r2SCAN+rVV10 run on Al,Si-codoped polar orthorhombic (Pca2_1) HfO2 with Al on 12.5% and Si on 6.25% of the cation sites and compensating vacancies on 3.12% of the O sites, relaxed lattice parameters and positions (zero stress), one Hf26Al4Si2O62 SQS, no configurational averaging (remark: not checked against measurements) finished: one third of the trace of the optical dielectric tensor = 4.40
HSE06 run on polar o-Hf0.25Zr0.75O2 with 6.25% of the cations replaced by Sc and 1.56% of the O sites left vacant as compensation, relaxed lattice parameters and positions (zero stress), one Zr23Hf7Sc2O63 SQS, no configurational averaging (remark: not checked against measurements) finished: one third of the trace of the optical dielectric tensor = 4.57
r2SCAN run on cation–anion co-doped tetragonal Hf0.5Zr0.5O2 (P42/nmc) with Ta on 3.12% of cation sites and N on 1.56% of anion sites, relaxed lattice parameters and positions (zero stress), one Zr16Hf15TaO63N SQS, no configurational averaging (remark: not checked against measurements) finished: one third of the trace of the optical dielectric tensor = 4.97
HSE06 run on cation–anion co-doped tetragonal HfO2 (P42/nmc) with V on 6.25% of cation sites and N on 3.12% of anion sites, relaxed lattice parameters and positions (zero stress), one Hf30V2O62N2 SQS, no configurational averaging (remark: not checked against measurements; the tetragonal cell is distorted, and is tetragonal only on average) finished: one third of the trace of the optical dielectric tensor = 4.60
r2SCAN run on tetragonal (P42/nmc) ZrO2 with La on 3.12% of the cation sites, Y on 3.12% of the cation sites and compensating vacancies on 1.56% of the O sites, stress-free, one quasi-random Zr30LaYO63 cell (remark: not checked against measurements) finished: one third of the trace of the optical dielectric tensor = 5.01
HSE06 run on monoclinic P21/c ZrO2 with 6.25% cation-site Li doping and 4.69% of O sites vacant for charge compensation, relaxed lattice parameters and positions (zero stress), one Zr30Li2O61 SQS, no configurational averaging (remark: not checked against measurements) finished: one third of the trace of the optical dielectric tensor = 4.34
r2SCAN+rVV10 run on monoclinic (P21/c) ZrO2 with C on 12.5% of the cation sites, stress-free, one quasi-random Zr28C4O64 cell (remark: not checked against measurements) finished: one third of the trace of the optical dielectric tensor = 4.50
r2SCAN+rVV10 run on Ge-substituted ZrO2 with the tetragonal P42/nmc structure and an Ge cation fraction of 6.25%, in-plane cell vectors of the polar phase's (111) plane scaled by +2% biaxial strain, own orientation of lowest energy, one special quasi-random Zr30Ge2O64 cell (remark: not checked against measurements; the tetragonal cell is distorted, and is tetragonal only on average) finished: one third of the trace of the optical dielectric tensor = 4.98
r2SCAN run on tetragonal (P42/nmc) Hf0.5Zr0.5O2 with Gd on 6.25% of the cation sites and compensating vacancies on 1.56% of the O sites, clamped to the polar phase's (001) plane at +3% biaxial strain, in its own lowest orientation, one quasi-random Hf15Zr15Gd2O63 cell (remark: not checked against measurements; the tetragonal cell is distorted, and is tetragonal only on average) finished: one third of the trace of the optical dielectric tensor = 4.74
r2SCAN+rVV10 run on La,Ce-codoped polar orthorhombic (Pca2_1) HfO2 with La on 12.5% and Ce on 6.25% of the cation sites and compensating vacancies on 3.12% of the O sites, relaxed lattice parameters and positions (zero stress), one Hf26La4Ce2O62 SQS, no configurational averaging (remark: not checked against measurements; the polar phase is strongly distorted) finished: one third of the trace of the optical dielectric tensor = 4.83
PBEsol run on polar orthorhombic Hf0.25Zr0.75O2 (space group Pca2₁), relaxed lattice parameters and positions (zero stress), one Zr24Hf8O64 SQS, no configurational averaging (remark: not checked against measurements) finished: one third of the trace of the optical dielectric tensor = 5.43
HSE06 run on tetragonal (P42/nmc) ZrO2 with Sc on 3.12% of the cation sites and Nb on 3.12% of the cation sites, stress-free, one quasi-random Zr30ScNbO64 cell (remark: not checked against measurements) finished: one third of the trace of the optical dielectric tensor = 4.75
r2SCAN run on charge-compensated La-doped tetragonal HfO2 (P42/nmc) with La on 12.5% of cation sites and vacancies on 3.12% of O sites, relaxed lattice parameters and positions (zero stress), one Hf28La4O62 SQS, no configurational averaging (remark: not checked against measurements; the tetragonal cell is distorted, and is tetragonal only on average; nearer to cubic than to tetragonal) finished: one third of the trace of the optical dielectric tensor = 4.66
r2SCAN run on polar o-Hf0.5Zr0.5O2 with 3.12% of the cations replaced by Pb and 1.56% of the O sites left vacant as compensation, relaxed lattice parameters and positions (zero stress), one Zr16Hf15PbO63 SQS, no configurational averaging (remark: not checked against measurements) finished: one third of the trace of the optical dielectric tensor = 4.94
LDA run on monoclinic P21/c HfO2 with 18.8% cation-site Lu doping and 4.69% of O sites vacant for charge compensation, relaxed lattice parameters and positions (zero stress), one Hf26Lu6O61 SQS, no configurational averaging (remark: not checked against measurements) finished: one third of the trace of the optical dielectric tensor = 4.78
PBEsol run on polar o-ZrO2 with 3.12% of the cations replaced by Be and 1.56% of the O sites left vacant as compensation, relaxed lattice parameters and positions (zero stress), one Zr31BeO63 SQS, no configurational averaging (remark: not checked against measurements) finished: one third of the trace of the optical dielectric tensor = 5.41
r2SCAN+rVV10 run on charge-compensated Ca-doped tetragonal ZrO2 (P42/nmc) with Ca on 3.12% of cation sites and vacancies on 1.56% of O sites, in-plane cell vectors of the polar phase's (001) plane scaled by -1% biaxial strain, own orientation of lowest energy, one special quasi-random Zr31CaO63 cell (remark: not checked against measurements) finished: one third of the trace of the optical dielectric tensor = 5.03
PBEsol run on charge-compensated Mg-doped tetragonal HfO2 (P42/nmc) with Mg on 9.38% of cation sites and vacancies on 4.69% of O sites, relaxed lattice parameters and positions (zero stress), one Hf29Mg3O61 SQS, no configurational averaging (remark: not checked against measurements; the tetragonal cell is distorted, and is tetragonal only on average; nearer to cubic than to tetragonal) finished: one third of the trace of the optical dielectric tensor = 4.95
r2SCAN+rVV10 run on tetragonal (P42/nmc) Hf0.5Zr0.5O2 with Zn on 3.12% of the cation sites and compensating vacancies on 1.56% of the O sites, clamped to the polar phase's (001) plane at 0% biaxial strain, in its own lowest orientation, one quasi-random Zr16Hf15ZnO63 cell (remark: not checked against measurements) finished: one third of the trace of the optical dielectric tensor = 4.87
r2SCAN run on tetragonal (P42/nmc) HfO2 with Al on 3.12% of the cation sites and V on 3.12% of the cation sites, stress-free, one quasi-random Hf30AlVO64 cell (remark: not checked against measurements; the tetragonal cell is distorted, and is tetragonal only on average) finished: one third of the trace of the optical dielectric tensor = 4.75
LDA run on tetragonal (P42/nmc) HfO2 with Y on 12.5% of the cation sites and compensating vacancies on 3.12% of the O sites, stress-free, one quasi-random Hf28Y4O62 cell (remark: not checked against measurements; the tetragonal cell is distorted, and is tetragonal only on average; the cell is held, and may deform if free) finished: one third of the trace of the optical dielectric tensor = 5.05
PBEsol run on tetragonal ZrO2 in P42/nmc with Ce on 12.5% of cation sites, dopants filling adjacent cation planes in sequence, normal to c of the polar phase, unstrained Zr28Ce4O64 supercell (remark: not checked against measurements) finished: one third of the trace of the optical dielectric tensor = 5.89
PBEsol run on polar o-HfO2 with 3.12% of the cations replaced by Ni and 1.56% of the O sites left vacant as compensation, relaxed lattice parameters and positions (zero stress), one Hf31NiO63 SQS, no configurational averaging (remark: not checked against measurements) finished: one third of the trace of the optical dielectric tensor = 5.15
PBEsol run on monoclinic (P21/c) ZrO2 with In on 12.5% of the cation sites and compensating vacancies on 3.12% of the O sites, stress-free, one quasi-random Zr28In4O62 cell (remark: not checked against measurements) finished: one third of the trace of the optical dielectric tensor = 5.15
r2SCAN+rVV10 run on cation–anion co-doped tetragonal Hf0.5Zr0.5O2 (P42/nmc) with Gd on 6.25% of cation sites and F on 3.12% of anion sites, relaxed lattice parameters and positions (zero stress), one Hf15Zr15Gd2O62F2 SQS, no configurational averaging (remark: not checked against measurements) finished: one third of the trace of the optical dielectric tensor = 4.83
PBEsol run on lanthanum and niobium co-doped tetragonal-phase HfO2 (P42/nmc), at 6.25% and 6.25% of cation sites, respectively, relaxed lattice parameters and positions (zero stress), one Hf28La2Nb2O64 SQS, no configurational averaging (remark: not checked against measurements; the tetragonal cell is distorted, and is tetragonal only on average) finished: one third of the trace of the optical dielectric tensor = 5.24
r2SCAN run on HfO2, tetragonal, S.G. P42/nmc, lattice-matched to the polar phase's (111) plane under 0% biaxial strain, in its own preferred orientation by energy (remark: not checked against measurements) finished: one third of the trace of the optical dielectric tensor = 4.74
r2SCAN+rVV10 run on charge-compensated Y-doped tetragonal HfO2 (P42/nmc) with Y on 6.25% of cation sites and vacancies on 1.56% of O sites, relaxed lattice parameters and positions (zero stress), one Hf30Y2O63 SQS, no configurational averaging (remark: not checked against measurements) finished: one third of the trace of the optical dielectric tensor = 4.72
PBEsol run on Ce-substituted ZrO2 with the tetragonal P42/nmc structure and an Ce cation fraction of 6.25%, in-plane cell vectors of the polar phase's (001) plane scaled by -2% biaxial strain, own orientation of lowest energy, one special quasi-random Zr30Ce2O64 cell (remark: not checked against measurements) finished: one third of the trace of the optical dielectric tensor = 5.76
PBEsol run on ZrO2, tetragonal, S.G. P42/nmc, under no external stress (remark: not checked against measurements) finished: one third of the trace of the optical dielectric tensor = 5.59
LDA run on Gd,Sc-codoped polar orthorhombic (Pca2_1) HfO2 with Gd on 6.25% and Sc on 6.25% of the cation sites and compensating vacancies on 3.12% of the O sites, relaxed lattice parameters and positions (zero stress), one Hf28Gd2Sc2O62 SQS, no configurational averaging (remark: not checked against measurements) finished: one third of the trace of the optical dielectric tensor = 5.06
r2SCAN+rVV10 run on polar o-ZrO2 with 18.8% of the cations replaced by Fe and 4.69% of the O sites left vacant as compensation, relaxed lattice parameters and positions (zero stress), one Zr26Fe6O61 SQS, no configurational averaging (remark: not checked against measurements) finished: one third of the trace of the optical dielectric tensor = 5.28